Simulation summary

Y3Ru3Zn8 (C2/m), Mn substituting for Ru (8-fold site), 1 in 6 by HSE06 → ΔE_sub -0.27 eV
barium cyanamide (R-3c, rhombohedral), substitutional calcium on the barium site, 1 of 12 replaced by PET-OMAD-S (machine-learned potential) → ΔE_sub -0.17 eV
zinc blende ZnS, substitutional bismuth on the sulfur site, 1 of 16 replaced by LDA (remark: doubtful: it includes the strain energy of another functional's geometry) → ΔE_sub 4.30 eV
CrCo7 (Fm-3m), Mn substituting for Cr, 1 in 4 by r²SCAN → ΔE_sub -1.16 eV
Pt4Cu2Al9 (P-1), Mn substituting for Cu, 1 in 4 by r²SCAN → ΔE_sub 0.38 eV
2H-YCuO2 (P63/mmc, hexagonal), substitutional gold on the copper site, 1 of 8 replaced by HSE06 → ΔE_sub 0.86 eV
SrRuRhP2 (I-4m2, tetragonal), substitutional potassium on the strontium site, 1 of 5 replaced by GGA-PBEsol → ΔE_sub 1.35 eV
Sc2BiSbTe6 (P1, triclinic), substitutional yttrium on the scandium site (site 2 of 2), 1 of 6 replaced by HSE06+D3(BJ) (remark: doubtful: it includes the strain energy of another functional's geometry) → ΔE_sub -0.46 eV
Cu2HgSiS2Se2 (Fmm2, orthorhombic), substitutional germanium on the silicon site, 1 of 4 replaced by r2SCAN+rVV10 → ΔE_sub 0.72 eV
MnSb2S4 (P-1), N substituting for S (site 2 of 4), 1 in 16 by r2SCAN+rVV10 (remark: not the ground state; doubtful: the cells may differ in a second way, such as a distortion that only some of them made, so their differences needn't come from the stated change) → ΔE_sub 1.94 eV
TiP2O6F2 (P-3, trigonal), substitutional germanium on the phosphorus site, 1 of 6 replaced by rVV10 → ΔE_sub 4.36 eV
Sc4Ru2GaSn (R-3m), As substituting for Sn, 1 in 4 by mBEEF (remark: doubtful: it includes the strain energy of another functional's geometry) → ΔE_sub -0.48 eV
Mn3CuAl4 (P4/mmm, tetragonal), substitutional zinc on the manganese site (site 2 of 2), 1 of 12 replaced by r²SCAN (remark: doubtful) → ΔE_sub 0.73 eV
Mg2Pt9Ag (P4/mmm, tetragonal), substitutional lithium on the magnesium site, 1 of 4 replaced by PET-OMAD-S (machine-learned potential) → ΔE_sub 0.80 eV
MgIn2 (I4/mmm, tetragonal), substitutional lead on the magnesium site, 1 of 9 replaced by GGA-PBEsol → ΔE_sub 0.40 eV
ZrInTe (P4/nmm, tetragonal), substitutional iodine on the tellurium site, 1 of 8 replaced by LDA (remark: doubtful: it includes the strain energy of another functional's geometry) → ΔE_sub -0.29 eV